Within PET-OMat-S (machine-learned potential), Mg3ZnSe4 (R-3m) is found to have a lowest optical-branch frequency at the BZ center (negative for an imaginary mode) of 37.30 cm-1.